According to r²SCAN with spin-orbit coupling, RaZrO₃ (Pm-3m, no. 221) has a r2SCAN valence-band split-off energy of 0.017 eV, a r2SCAN spin splitting at the valence band maximum of 0.000 meV, a Rashba parameter at the VBM (r2SCAN) of 0.00 eV Å, a r2SCAN split-off energy at the conduction band minimum of 0.098 eV and a spin splitting at the bottom of the conduction band with the r2SCAN meta-GGA of 0.000 meV.
According to r²SCAN, from the Fermi surface, K₄MgGa₅ (Imm2, no. 44) has a mean plasma frequency of 1.43 eV.